DFT results

Task: estimate the r2SCAN+U result for Mn1 O4 Ti1 (space group #66).
Answer: shortest Mn–O distance 1.90 Å and shortest Ti–O distance 1.96 Å

Q: What does r2SCAN+rVV10 give for La1 P1 S4 (space group #11)?
A: The shortest P–S distance is 2.02 Å and the shortest La–S distance is 2.94 Å.

Task: estimate the DFT (r2SCAN) result for Ir1 Sr3 Zn2 (space group #62).
Answer: shortest Ir–Zn distance 2.52 Å, shortest Sr–Ir distance 3.11 Å and shortest Sr–Zn distance 3.13 Å

Task: estimate the DFT (r2SCAN) result for La3 Ni1 (space group #62).
Answer: shortest La–Ni distance 2.77 Å

Task: estimate the DFT (r2SCAN) result for Na2 O2 Pd1 (space group #36).
Answer: shortest Pd–O distance 2.04 Å and shortest Na–O distance 2.30 Å

Q: What does r2SCAN+rVV10 give for K2TcI4Br2 (space group C2/m)?
A: The shortest Tc–Br distance is 2.52 Å, the shortest Tc–I distance is 2.73 Å and the shortest K–Br distance is 3.39 Å.

Task: estimate the DFT (r2SCAN) result for Gd1 Li8 O6 (space group #148).
Answer: shortest Li–O distance 1.88 Å and shortest Gd–O distance 2.26 Å

Q: What does DFT (r2SCAN) give for Pu2H3Se (space group P63/mmc)?
A: The shortest Pu–H distance is 2.31 Å, the nearest-neighbour spacing d(H–H) is 2.49 Å and the shortest Pu–Se distance is 3.03 Å.

Task: estimate the DFT (r2SCAN) result for Sr2Cu3Zn2 (space group C2/m).
Answer: shortest Cu–Zn distance 2.48 Å and shortest Sr–Cu distance 3.08 Å

Task: estimate the DFT (r2SCAN) result for In2 Ir3 Zr2 (space group #166).
Answer: shortest Zr–Ir distance 2.73 Å and shortest Ir–In distance 2.77 Å

Task: estimate the DFT (r2SCAN) result for Al1 Ni6 Sn1 (space group #123).
Answer: shortest Ni–Al distance 2.48 Å, nearest-neighbour spacing d(Ni–Ni) 2.48 Å and shortest Ni–Sn distance 2.56 Å

Q: What does DFT (r2SCAN) give for Ge1 Y3 (space group #86)?
A: The shortest Y–Ge distance is 3.00 Å.